## AgFeV$_2$O$_7$ (P$\bar{1}$)
Boltzmann equation in r2SCAN+U results
off-diagonal share of the phonon thermal conductivity at 300 K in an r2SCAN+U BTE calculation: 36.52 %
average phonon linewidth-to-frequency ratio at 300 K from the Boltzmann transport equation with r2SCAN+U: 4.44 %